Calculated properties

HSE06 predicts that cubic FrCsKLaI$_6$ (space group F$\bar{4}$3m, no. 216) (remark: doubtful: the cell and its end members may not have kept one structure) has an energy of mixing from Fr2KLaI6 and Cs2KLaI6 in the Fm-3m structure of 0.007 meV/atom.